DFT results

Task: estimate the r2SCAN result for MgZr2Pd3 (P-3m1).
Answer: hyperbolic spectral bandwidth Δ(ħω) 0.00 eV and average interband contribution to Im(ε) in the 800–2500 nm range 35

Q: What does r2SCAN give for DyRe2 (P63/mmc)?
A: The hyperbolic spectral bandwidth Δ(ħω) is 0.00 eV and the average interband contribution to Im(ε) in the 800–2500 nm range is 57.

Q: What does r2SCAN give for YSc2S4 (Cmcm)?
A: The hyperbolic spectral bandwidth Δ(ħω) is 0.29 eV and the average interband contribution to Im(ε) in the 800–2500 nm range is 8.1.

Task: estimate the r2SCAN result for SrAuGa2Al (Imm2).
Answer: hyperbolic spectral bandwidth Δ(ħω) 0.00 eV and average interband contribution to Im(ε) in the 800–2500 nm range 21

Q: What does r2SCAN give for LaScAg (P4/nmm)?
A: The hyperbolic spectral bandwidth Δ(ħω) is 0.00 eV and the average interband contribution to Im(ε) in the 800–2500 nm range is 28.

Task: estimate the r2SCAN result for La8IrZn2 (C2/m).
Answer: hyperbolic spectral bandwidth Δ(ħω) 0.00 eV and average interband contribution to Im(ε) in the 800–2500 nm range 52

Task: estimate the r2SCAN result for TmNi2Al3 (P6/mmm).
Answer: hyperbolic spectral bandwidth Δ(ħω) 0.00 eV and average interband contribution to Im(ε) in the 800–2500 nm range 40

Q: What does r2SCAN give for V2CoRh (P4/mmm)?
A: The hyperbolic spectral bandwidth Δ(ħω) is 0.00 eV and the average interband contribution to Im(ε) in the 800–2500 nm range is 41.

Q: What does r2SCAN give for Ca3MgAl8 (R3m)?
A: The hyperbolic spectral bandwidth Δ(ħω) is 0.00 eV and the average interband contribution to Im(ε) in the 800–2500 nm range is 37.

Q: What does r2SCAN give for Ba2Ag4Zn3Al (P-4m2)?
A: The hyperbolic spectral bandwidth Δ(ħω) is 0.00 eV and the average interband contribution to Im(ε) in the 800–2500 nm range is 44.

Task: estimate the r2SCAN result for Gd2FeCoSi2 (P-4m2).
Answer: hyperbolic spectral bandwidth Δ(ħω) 0.00 eV and average interband contribution to Im(ε) in the 800–2500 nm range 26

Q: What does r2SCAN give for DyPtAl (Pnma)?
A: The hyperbolic spectral bandwidth Δ(ħω) is 0.00 eV and the average interband contribution to Im(ε) in the 800–2500 nm range is 38.

Task: estimate the r²SCAN+rVV10 result for Y6Si2BiSe3 (C2/m).
Answer: hyperbolic spectral bandwidth Δ(ħω) 0.00 eV and average interband contribution to Im(ε) in the 800–2500 nm range 5.2

Task: estimate the r2SCAN result for La3Pd2Al4 (C2/m).
Answer: hyperbolic spectral bandwidth Δ(ħω) 0.00 eV and average interband contribution to Im(ε) in the 800–2500 nm range 42

Task: estimate the r2SCAN result for Sr2MgZn2 (P4/mbm).
Answer: hyperbolic spectral bandwidth Δ(ħω) 0.00 eV and average interband contribution to Im(ε) in the 800–2500 nm range 30

Task: estimate the r2SCAN result for CaScPd (P4/nmm).
Answer: hyperbolic spectral bandwidth Δ(ħω) 0.00 eV and average interband contribution to Im(ε) in the 800–2500 nm range 25